Computed values

compound & case & theory & remark & result \\
\hline
loss of one H atom from adsorbed CH₃C(C)C(C)CHCHCC to the Ru(0001) surface, leaving CH₂C(C)C(C)CHCHCC* and H* & - & RPBE//rev-vdW-DF2 & not checked against measurements & ΔE of reaction with adsorbates at infinite separation 0.16 eV \\
amorphous WO3 with 4.1 OH per nm² (a model of tungsten's native oxide) & reaction EtOH → OEt* + H* (by O-H scission; EtOH = ethanol), 1.46 nm² cell & rev-vdW-DF2//r²SCAN+rVV10 & not checked against measurements; one patch of a glass that a learned potential made & final-state energy with products adsorbed, relative to reactants at infinite separation -0.58 eV \\
Br loss from adsorbed Mo(NH₃)Br₂ to give Mo(NH₃)Br* and Br* on β-Mo₂N(001) with Mo/N termination & - & r²SCAN+rVV10//rev-vdW-DF2 & this method puts whole depositions too far uphill & ΔE of reaction with adsorbates at infinite separation 0.18 eV \\
clean Pd(111) & etch step ClF3(g) → ClF2 (on 3 Pd) + F (on 3 Pd) (ClF3 breaking its Cl-F bond), 1.05 nm² cell & rev-vdW-DF2//r²SCAN+rVV10 & not checked against measurements; its electronic state is in doubt & ΔE_rxn (separated reactants → product) -3.41 eV \\
Ir(111), with a quarter layer of O in fcc hollows (2×2) & reaction RuCp2 → C10H9Ru* + H* (dissociative adsorption), 1.02 nm² cell & rev-vdW-DF2//r²SCAN+rVV10 & not checked against measurements & reaction energy ΔE, separated reactants → product -1.03 eV; ΔE_rxn from the separated reactants to the product, at the most favourable site found -1.13 eV \\
elementary step Co(CO)₃(NO)* + O* → Co(CO)₂(NO)* + CO₂* on Co(0001) & - & rev-vdW-DF2 & this method puts whole depositions too far uphill; a ligand is bound by another atom than usual & ΔE of reaction with adsorbates at infinite separation 1.10 eV \\
clean W(110) & reaction SiH2I2 → SiH2I* + I* at a full inhibitor layer of aniline (bound by aniline → C6H6N* + ½ H2; 2.0 per nm²), 1.48 nm² cell & optB88-vdW//r²SCAN+rVV10 & not checked against measurements & final-state energy with products adsorbed, relative to reactants at infinite separation -2.98 eV \\
amorphous phase of HfSiO₄ & reaction Hf-O + H2O → Hf-OH + H-O of one molecule with one Hf-O bond, at one 2.24 Å bond picked as typical, with the attacked Hf bonded to 6 O, and the leaving O to 1 Si and 2 Hf at angles of 104° and 127° to the bond & r²SCAN on r²SCAN+rVV10 geometries & the same calculation in r2SCAN+rVV10 missed its lab check on reaction energies; a learned potential made the glass; other bonds change too; the search is unsure in glasses with a metal; the attacked bond doesn't fully break & net reaction energy E_rxn (reference: molecule in vacuum and empty glass matrix, negative values favorable) -0.06 eV \\